First-principles data

vapor-phase ScCl3(NH3) splitting into neutral ScCl3 and NH3 fragments by ωB97M-V//ωB97X-D3(BJ) (remark: not checked against measurements) => 0 K bond dissociation energy 1.56 eV
gas-phase dissociation C5Me5 → C9H12 (SMILES CC1=C(C)C(C)=C(C)[C]1) + CH3, parent molecule: pentamethylcyclopentadienyl radical by B2GP-PLYP-D3(BJ)//ωB97X-D3(BJ) (remark: not checked against measurements) => 0 K bond dissociation energy 4.45 eV
gas-phase bond fission of AlF2 yielding AlF + F by PBE0-D3(BJ)//ωB97X-D3(BJ) (remark: not checked against measurements) => 0 K bond dissociation energy 4.50 eV
the gas-phase dissociation Mo(NtBu)2Br2 → Mo(NtBu)2Br + Br by r2SCAN-D4//ωB97X-D3(BJ) (remark: not checked against measurements) => 0 K bond dissociation energy 3.75 eV
gas-phase bond fission of HCOOH yielding O2CH + H, parent molecule: formic acid by B2GP-PLYP-D3(BJ)//ωB97X-D3(BJ) (remark: not checked against measurements) => 0 K bond dissociation energy 4.78 eV
gas-phase bond fission of As(O)H yielding AsO + H by PBE0-D3(BJ)//ωB97X-D3(BJ) (remark: not checked against measurements) => 0 K bond dissociation energy 2.41 eV
gas-phase dissociation SeMe(SMe) → SeMe + SMe by CCSD(T)//ωB97X-D3(BJ) (remark: not checked against measurements) => 0 K bond dissociation energy 2.37 eV
Al(OH) → Al + OH (gas phase) by ωB97M-V//ωB97X-D3(BJ) (remark: not checked against measurements) => 0 K bond dissociation energy 5.68 eV
gas-phase dissociation TiMeCl2 → TiMeCl + Cl by CCSD(T)//ωB97X-D3(BJ) (remark: not checked against measurements) => 0 K bond dissociation energy 4.90 eV
gas-phase dissociation tBuF → CH3CFCH3 + CH3, parent molecule: tert-butyl fluoride by CCSD(T)//ωB97X-D3(BJ) (remark: not checked against measurements) => 0 K bond dissociation energy 3.85 eV
gas-phase dissociation Al2Me6 → AlMe3 + AlMe3 by PBE0-D3(BJ)//ωB97X-D3(BJ) (remark: not checked against measurements) => 0 K bond dissociation energy 0.95 eV
the gas-phase dissociation HfI3 → HfI2 + I by ωB97M-V//ωB97X-D3(BJ) (remark: not checked against measurements; includes a large, rough spin-orbit shift; spin-contaminated) => 0 K bond dissociation energy 3.47 eV
vapor-phase TaF5(AsH3) splitting into neutral TaF5 and AsH3 fragments by B2GP-PLYP-D3(BJ)//ωB97X-D3(BJ) (remark: not checked against measurements) => 0 K bond dissociation energy 0.58 eV
the gas-phase dissociation SiHMe(OEt)2 → SiH(OEt)2 + CH3 by B2GP-PLYP-D3(BJ)//ωB97X-D3(BJ) (remark: not checked against measurements) => 0 K bond dissociation energy 3.95 eV
the gas-phase dissociation CFClBrI → CFClI + Br by r2SCAN-D4//ωB97X-D3(BJ) (remark: not checked against measurements) => 0 K bond dissociation energy 2.34 eV
gas-phase diatomic LiF dissociating to Li + F by PBE0-D3(BJ)//ωB97X-D3(BJ) (remark: not checked against measurements) => 0 K bond dissociation energy 5.61 eV
gas-phase bond fission of XeF2 yielding XeF + F by PBE0-D3(BJ)//ωB97X-D3(BJ) (remark: not checked against measurements) => 0 K bond dissociation energy 2.18 eV
gas-phase dissociation Ph → C6H4 (SMILES c1ccccc#1) + H, parent molecule: phenyl radical by PBE0-D3(BJ)//ωB97X-D3(BJ) (remark: not checked against measurements) => 0 K bond dissociation energy 3.77 eV
gas-phase dissociation tBuF → tBu + F, parent molecule: tert-butyl fluoride by PBE0-D3(BJ)//ωB97X-D3(BJ) (remark: not checked against measurements) => 0 K bond dissociation energy 4.75 eV
the gas-phase dissociation SiF3(NMe2) → SiF2(NMe2) + F by r2SCAN-D4//ωB97X-D3(BJ) (remark: not checked against measurements) => 0 K bond dissociation energy 6.78 eV
the gas-phase dissociation CuCp(SMe2) → Cu(SMe2) + Cp by r2SCAN-D4//ωB97X-D3(BJ) (remark: not checked against measurements) => 0 K bond dissociation energy 3.39 eV
gas-phase dissociation Ru(Me-amd)2(CO) → Ru(Me-amd)2 + CO, Me-amd: N,N'-dimethylacetamidinato by r2SCAN-D4//ωB97X-D3(BJ) (remark: not checked against measurements) => 0 K bond dissociation energy 2.14 eV
gas-phase bond fission of SeOF4 yielding SeOF3 + F by B2GP-PLYP-D3(BJ)//ωB97X-D3(BJ) (remark: not checked against measurements) => 0 K bond dissociation energy 3.00 eV
gas-phase diatomic PO dissociating to P + O by ωB97M-V//ωB97X-D3(BJ) (remark: not checked against measurements) => 0 K bond dissociation energy 6.23 eV
the gas-phase dissociation TaMeCl3 → TaMeCl2 + Cl by r2SCAN-D4//ωB97X-D3(BJ) (remark: not checked against measurements; a ground state's spin is unsure) => 0 K bond dissociation energy 4.71 eV
the gas-phase dissociation SiMe(CF3) → SiMe + CF3 by ωB97M-V//ωB97X-D3(BJ) (remark: not checked against measurements) => 0 K bond dissociation energy 3.26 eV
gas-phase dissociation Ni(EtCp)(OH) → Ni(OH) + EtCp by PBE0-D3(BJ)//ωB97X-D3(BJ) (remark: not checked against measurements) => 0 K bond dissociation energy 3.44 eV
the gas-phase dissociation YCl2(OMe) → YCl(OMe) + Cl by B2GP-PLYP-D3(BJ)//ωB97X-D3(BJ) (remark: not checked against measurements) => 0 K bond dissociation energy 5.24 eV
gas-phase bond fission of SiBrI2 yielding SiBrI + I by CCSD(T)//ωB97X-D3(BJ) (remark: not checked against measurements) => 0 K bond dissociation energy 1.41 eV
vapor-phase Ru(CO)2(NH3) splitting into neutral Ru(CO)2 and NH3 fragments by PBE0-D3(BJ)//ωB97X-D3(BJ) (remark: not checked against measurements) => 0 K bond dissociation energy 1.42 eV
the gas-phase dissociation Ru(allyl)2(CO) → Ru(allyl)(CO) + allyl by r2SCAN-D4//ωB97X-D3(BJ) (remark: not checked against measurements) => 0 K bond dissociation energy 2.83 eV
gas-phase diatomic ZrBr dissociating to Zr + Br by CCSD(T)//ωB97X-D3(BJ) (remark: not checked against measurements; includes a large, rough spin-orbit shift; a ground state's spin is unsure; an atom's spin-orbit lowering may be too small) => 0 K bond dissociation energy 3.82 eV